{"formula": "As1 Li1 Zn1", "sg": "No. 129", "xc": "r2SCAN", "B_0 [GPa]": 48}
{"formula": "Ga6 Pd1 Ru5", "sg": "No. 71", "xc": "r2SCAN", "B_0 [GPa]": 216}
{"formula": "Co6AlGe", "sg": "P4/mmm", "xc": "r2SCAN", "B_0 [GPa]": 196}
{"formula": "orthorhombic PtSi", "sg": "No. 62", "xc": "r2SCAN", "B_0 [GPa]": 188}
{"formula": "Ca2MgBe6Al3P9", "sg": "P63", "xc": "r2SCAN", "B_0 [GPa]": 75}
{"formula": "Ga2 Ni1 S5 Sc1", "sg": "No. 160", "xc": "r²SCAN+rVV10", "B_0 [GPa]": 48}
{"formula": "ordered Mg0.25Zn0.75Se", "sg": "No. 31", "xc": "r2SCAN", "B_0 [GPa]": 60}
{"formula": "calcite (CaCO3)", "xc": "r2SCAN", "B_0 [GPa]": 83, "measured": "bulk modulus 73 GPa (calcite, 298 K, adiabatic, polycrystalline average)"}
{"formula": "Cu1 H1 K2 Mn2 S4", "sg": "No. 39", "xc": "r2SCAN", "B_0 [GPa]": 29}
{"formula": "Y2Fe", "sg": "Pnma", "xc": "r2SCAN", "B_0 [GPa]": 50}
{"formula": "La4NiTi2N7", "sg": "Immm", "xc": "r2SCAN", "B_0 [GPa]": 136}
{"formula": "Al1 Mn1 O6 Sc1 Y1", "sg": "No. 157", "xc": "r2SCAN", "B_0 [GPa]": 187}